Simulation summary

| crystal | space group | functional | atomisation energy per atom calculated with AFQMC [eV atom⁻¹] | correlation fraction of the cohesive energy (E_coh^corr/E_coh) [%] |
|---|---|---|---|---|
| LiB2O2N | I-4m2 | AFQMC on cohesion (with the RPA's size correction) | 6.07 | 30 |
| cubic antiperovskite Na3OCl | - | AFQMC on cohesion (with the RPA's size correction) | 3.17 | 36 |
| CsAgH2 | I4/mcm | AFQMC on cohesion (with the RPA's size correction) | 2.17 | 40 |
| CuAgCl2 | P3m1 | AFQMC on cohesion (with the RPA's size correction) | 2.91 | 41 |
| K3P | Fm-3m | AFQMC on cohesion (with the RPA's size correction) | 1.79 | 62 |
| gamma-P3N5 | - | AFQMC on cohesion (with the RPA's size correction) | 4.65 | 56 |
| BeLiP | P4/nmm | AFQMC on cohesion (with the RPA's size correction) | 3.57 | 37 |
| CsAgO | Cmcm | AFQMC on cohesion (with the RPA's size correction) | 2.92 | 63 |
| AlTlO2 | Fd-3m | AFQMC on cohesion (with the RPA's size correction) | 5.14 | 35 |
| RbKS | Pnma | AFQMC on cohesion (with the RPA's size correction) | 2.79 | 37 |
| KCdAs | P4/nmm | AFQMC on cohesion (with the RPA's size correction) | 2.11 | 57 |
| Cu2IBr | P-4m2 | AFQMC on cohesion (with the RPA's size correction) | 2.91 | 47 |